Computed values

compound  space group  theory  formation enthalpy [eV atom⁻¹]
SnHf3O8  I-42m, #121  PBE  -2.9